Compound, Space group, Case, Functional, Remark, Result, measured
orthorhombic strontium iodide (SrI₂), #61, -, HSE, -, theoretical bandgap energy 4.87 eV, -
hexagonal ScCoGe, #189, -, r²SCAN, -, V/N 15.6 Å3/atom, -
monoclinic Ba₄CoS₅, #11, -, HSE, -, formation energy -2.00 eV per atom, -
monoclinic Mn₁₃Pd₇Zn, #5, -, r²SCAN, -, incompressibility 115 GPa, -
monoclinic PbTiO₄, #15, -, r2SCAN+rVV10, -, formation energy -2.14 eV per atom, -
tetragonal BaMgSbBr, #129, (102)-oriented surface, r²SCAN, -, VBM depth below vacuum 4.28 eV, -
orthorhombic ordered Sr₀.₅Ca₁.₅PbSnPo₃Te, #69, (100)-oriented surface, r²SCAN, -, specific surface energy 0.34 J m-2, -
orthorhombic Cu₂VO₅, #63, -, r²SCAN, -, total magnetic moment per atom 0.00 Bohr magnetons per atom, -
Sc3Ti2Co2Pd13, P4/mmm, -, r²SCAN, the magnetic order is undecided, largest atomic magnetic moment 1.87 μB; μ0M 0.13 T; modulus of the electron spin polarization P(EF) 49 %, -
hexagonal CoIr, #194, -, r²SCAN, -, formation energy 0.03 eV per atom, -
CaHg3As6O18Br2, P-1, -, HSE, -, "theoretical smallest direct band-gap energy Eg,dir 2.18 eV", -
orthorhombic Nb₄AlC₂, #63, -, r²SCAN, -, total magnetic moment per atom 0.00 Bohr magnetons per atom, -
trigonal Ag₂TcBr₆, #162, -, r²SCAN, -, G-modulus 9 GPa; Young's modulus of elasticity 26 GPa, -
tetragonal Ba₂CuZrN₃, #99, -, r²SCAN, -, V/N 19.2 Å3/atom, -
monoclinic LiFeGeO₄, #7, -, r2SCAN+U, -, total magnetic moment per atom 0.00 Bohr magnetons per atom, -
rhombohedral BaVSe₄, #167, -, r²SCAN, -, total magnetic moment per atom 0.00 Bohr magnetons per atom, -
rhombohedral Bi₈Te₃, #166, -, optB86b-vdW, -, total magnetic moment per atom 0.00 Bohr magnetons per atom, -
zavaritskite (bismuth oxyfluoride), -, -, HSE, -, "theoretical smallest direct band-gap energy Eg,dir 4.51 eV", band gap = 3.6 eV (matlockite (PbFCl) type)
monoclinic AuRuO₃, #12, -, r²SCAN, -, total magnetic moment per atom 0.00 Bohr magnetons per atom, -
cubic Co₁₃Ni₁₀B₆, #225, -, GGA-PBEsol, -, G-modulus 98 GPa; Young's modulus of elasticity 261 GPa, -
trigonal ScSiSe, #164, -, r2SCAN+rVV10, -, density ρ 3.78 g/cm3; energy above the convex hull of competing phases 256 meV per atom; atomisation energy per atom 4.96 eV per atom; electronic DOS g(EF) 0.17 per eV per atom, -
hexagonal ScRe₂Os₂B₃C₂, #194, (101̄2)-oriented surface, r²SCAN, -, specific surface energy 2.94 J m-2, -
monoclinic FeV₃S₄Cl₄, #9, -, r2SCAN+D4, -, incompressibility 30 GPa, -
LiFeRh4Al6, P4/mmm, -, GGA-PBEsol, -, V/N 12.8 Å3/atom, -